Calculated properties

Crystal & Symmetry & Case & Method & Remark & Result \\
\hline
ZnInGaO4 & R3m & boron incorporated on the zinc sublattice, at the defect's most favorable μ limit & r2SCAN with HSE06 band edges & further charges may be stable & charge-state +1 formation energy (E$_F$ at the VB maximum) -1.31 eV; charge-state 0 formation energy (E$_F$ at the VB maximum) 1.67 eV \\
ordered WSe$_{1.5}$S$_{0.5}$ & No. 187 & - & r2SCAN+rVV10 & - & first-neighbor distance r(W–S) 2.43 Å; first-neighbor distance r(W–Se) 2.52 Å \\
cubic V$_2$HfO$_7$ & No. 205 & interstitial oxygen ($\mathrm{O_{i}}$) & r2SCAN with HSE06 band edges & - & (2+/+) level relative to the valence band maximum 0.38 eV; (2+/+) level's depth below the conduction band minimum 3.76 eV; (+/0) level relative to the valence band maximum 1.55 eV; (+/0) level's depth below the conduction band minimum 2.59 eV; (0/2-) level relative to the valence band maximum 2.47 eV; (0/2-) level's depth below the conduction band minimum 1.67 eV \\
hollandite-type V$_4$KO$_8$(110) slab & - & terminated by a half layer of K, with O beneath & r²SCAN & - & surface energy 0.69 J m⁻² \\
IrSr$_2$Ge & No. 160 & - & r2SCAN+rVV10 & - & first-neighbor distance r(Ir–Ge) 2.47 Å; first-neighbor distance r(Sr–Ge) 3.22 Å; first-neighbor distance r(Sr–Ir) 3.22 Å \\
Co$_2$YSi(001) slab & No. 63 & Co2YSi-terminated, with Co2YSi beneath & r²SCAN & - & E$_{vac}$ − E$_F$ 3.80 eV \\
Cr0.25Ni0.75Si & P213 & random alloy & r²SCAN & - & mean separation between nearest-neighbor chromium atoms 2.77 Å; average chromium–nickel nearest-neighbour (NN) separation 2.79 Å; average chromium–silicon nearest-neighbour (NN) separation 2.40 Å; mean separation between nearest-neighbor nickel atoms 2.74 Å; average nickel–silicon nearest-neighbour (NN) separation 2.41 Å \\
Ru$_2$Mg$_4$LiH$_{13}$(10$\bar{1}$1) slab & No. 194 & MgH-terminated, with MgH$_3$ beneath, from the bulk band edges & r²SCAN & - & IP 5.70 eV \\
AlVO4 & I-4 & (100) surface, ending in half a plane of O over O, from the bulk band edges & HSE06 & - & electron affinity 4.64 eV \\
ordered Hf$_{1.5}$Zr$_{0.5}$Ga(001) slab & No. 42 & Hf-terminated, with 2 Ga beneath & r²SCAN & - & E$_{vac}$ − E$_F$ 3.50 eV \\
LiYbCu2P2 & P-3m1 & - & r²SCAN & - & computed band-gap energy 0.00 eV \\
Zr$_2$Si(101) slab & No. 140 & Zr-terminated, with Si beneath & r²SCAN & - & outward relaxation of surface Zr atoms relative to the slab center -0.14 Å \\